First-principles data

K2Li4S3 (space group I4/mmm); r2SCAN; ΔE_f: -1.4 eV atom⁻¹
CsCdAs (space group P4/nmm); HSEsol; mean atomic volume: 31 Å^3/atom
BiCdS2Cl (space group Pnma); r²SCAN+rVV10; net spin moment: 0.0 μ_B/atom
YZnAsTe (space group P3m1); HSE06; calculated band gap: 0.9 eV